First-principles data

Ti4AlO2S (P-6m2, #187) by HSE06 hybrid DFT -> calculated E_gap 0.00 eV
Ag6AsPS8 (Pm, #6), -1.6% uniaxial strain along [100] by HSE06 hybrid DFT -> calculated E_gap 1.84 eV